First-principles data

crystal  space group  system  theory  remark  result
gas-phase dissociative ionization e⁻ + Nb(NMe2)4 → Nb(NMe2)3 + NMe2⁺ + 2 e⁻  -  -  B2GP-PLYP-D3(BJ)//ωB97X-D3(BJ)  not checked against measurements; a ground state's spin is unsure; the ion is taken intact, though it has a lower isomer  thermochemical threshold at 0 K 12.51 eV
clean Mo(110) surface  -  band of the twist of CH2 bonded to C and S (mixed with the rock of CH3 bonded to C; one mode per cell) at the reacting site after the step EtSH → SEt* + H* (EtSH dissociates at a bond to H), 1.1 nm² cell  rev-vdW-DF2  not checked against measurements; the product may have lower forms  absolute IR intensity A per cell (E-field perpendicular to the surface) 0.4 km/mol
a shorted capacitor of tetragonal (P4mm) BaTiO3 (001) between V(001) electrodes  -  16 cation planes thick, ending in TiO2 below and BaO above, bcc V strained to fit the film, abrupt single-domain model, polarized away from the top interface  r²SCAN+rVV10  not checked against measurements; the electrode is strained by up to 5.9%; carriers spilled into the film in r2SCAN+rVV10, so barriers and fields reflect a pinned band edge, not the interface  zero-field polarization along the film normal for the mid-film geometry 36.5 μC/cm²; electric flux density at the center of the film 37.1 μC/cm²
CH3CH(CH3)O overlayer on C54 TiSi2(131) (mixed Si/Ti termination, a < b < c)  -  1.11 nm² cell  RPBE//rev-vdW-DF2  not checked against measurements; the surface itself rearranges; at best metastable in rev-vdW-DF2; a forced packing, past saturation; may be far too high, as forms that rebuild the surface were set aside  ΔEf per adsorbate at θ = 7.2 nm⁻² (ref. CH4(g), H2O(g), H2(g)) 4.00 eV
clean W(110) surface  -  reaction Mo(CO)6 → Mo(CO)6* (between the inhibitors) at a full inhibitor layer of (dimethylamino)trimethylsilane (bound by SiMe3(NMe2) → SiC5H14N* + ½ H2; 2.0 per nm²), 1.48 nm² cell  r²SCAN+rVV10  not checked against measurements; the inhibitors move aside, over an unknown barrier  final-state energy with products adsorbed, relative to reactants at infinite separation -3.82 eV
Si  No. 227  in compression along [110], other stresses relaxed  r2SCAN meta-GGA  -  smallest silicon–silicon separation at maximum stress between atoms that were neighbours at zero strain 2.28 Å; d_max(Si–Si) at peak stress over the neighbour pairs of the undeformed lattice 2.33 Å
the reaction Al(CH3CH(CH2)CH3)3* + Ti(CH3)Cl3* → Al(CH3CH(CH2)CH3)3Cl* + Ti(CH3)Cl2* on Al-terminated γ-TiAl(110)  -  -  rev-vdW-DF2  this method puts whole depositions too far uphill  ΔE of reaction with adsorbates at infinite separation 0.28 eV
the gas-phase oxidative addition Ru(CH2CHCHCH2)(CO)2 + HCl → RuH(CH2CHCHCH2)Cl(CO)2  -  -  transition-state theory with Eckart tunneling on CCSD(T)//ωB97X-D3(BJ)  the same calculation in ωB97M-V missed its lab check on rates; part of the path wasn't followed, so the barrier may be higher; overstated, as the saddle lies below the reactants; may be far slower at low pressure; its basis overbinds saddles with such heavy atoms, so the barrier is probably too low  log10 of the bimolecular rate constant in cm³/(molecule·s) at 100 °C (high-pressure limit) -10.6; log10 of the bimolecular rate constant in cm³/(molecule·s) at 200 °C (high-pressure limit) -11.2; log10 of the bimolecular rate constant in cm³/(molecule·s) at 300 °C (high-pressure limit) -11.6; log10 of the bimolecular rate constant in cm³/(molecule·s) at 400 °C (high-pressure limit) -11.8